First-principles data

formula, space group, functional, ratio of absorption cross-section to particle volume for a small sphere suspended in water at wavelengths of 400 to 700 nm [μm²/μm³], ratio of absorption cross-section to particle volume for a small sphere suspended in water at wavelengths of 700 to 1350 nm [μm²/μm³]
AgPd3, "Imm2, No. 44", DFT-r2SCAN, 19, 4.5
GaSc3N, "Pm-3m, No. 221", DFT-r2SCAN, 13, 1.9
HfRh4Zn2Sn, P4/mmm, DFT-r2SCAN, 12, 5.0
AlY, "Pbcm, No. 57", DFT-r2SCAN, 18, 4.7